{"formula": "wurtzite gallium mononitride", "case": "Cd–Fe complex (Cd(Ga)–Fe(Ga)), charge -1, spin 5/2, about Cs symmetry, nucleus: N with 1 Fe at 1.90 Å, 2 Ga at 1.90 Å and 1 Cd at 2.19 Å, 1.9 Å from the atom with the most spin", "xc": "r²SCAN on HSE06 geometries", "remark": "in a test radical the isotropic part was over 25% off the all-electron value", "isotropic hyperfine parameter A_iso of ¹⁴N [MHz]": 7.70, "axial part b of the ¹⁴N hyperfine interaction (A∥ = a_iso + 2b) [MHz]": 0.80}